DFT results

YCuZnAs2 (P3m1) by r2SCAN with spin–orbit coupling -> Δ_SO 0.21 eV, valence-band spin-splitting energy 0.00 meV, linear spin-splitting coefficient for holes 0.07 eV Å, spin-orbit-induced spin splitting in the conduction band 0.00 meV, conduction-band spin-splitting constant α 0.07 eV Å
Ti-Fe-Ni compound Ti₂FeNi (No. 123) by DFT-r2SCAN -> titanium 3d density of states at the Fermi energy per eV per titanium atom 0.87, iron 3d density of states at the Fermi energy per eV per iron atom 0.41, nickel 3d density of states at the Fermi energy per eV per nickel atom 0.81
Mn2ScTaO6 (P21/c) by r2SCAN+U -> m_h* (6° from c*) 2.5 m0, hole eff. mass (6° from a) 6.7 m0, hole effective mass along the b axis 7.8 m0
barium niobium vanadium oxide BaNbV₂O₈ (No. 164) by DFT-HSE06 -> maximum absolute local magnetic moment on V (atomic-sphere integration) 0.24 μB, maximum absolute local magnetic moment on Nb (atomic-sphere integration) 0.23 μB
L10 CdPt by DFT-r2SCAN -> C11 236 GPa, C12 95.6 GPa, C13 141 GPa, C33 207 GPa, C44 70.3 GPa, C66 43.9 GPa
C₁₀H₁₆ClN₂S₄Sb (No. 2) by r2SCAN+rVV10 -> computed E_gap 2.91 eV
strontium scandium palladium antimonide Sr₂ScPd₄Sb₃ (No. 115) by DFT-r2SCAN -> L* 72, CIE a* 2, CIE 1976 b* coordinate 5, C* 5
Hf3Ti4Bi2 (C2/m) by DFT-r2SCAN -> shortest Ti–Ti bond length 2.92 Å, Hf–Ti nearest-neighbor distance 2.93 Å, Ti–Bi nearest-neighbor distance 3.00 Å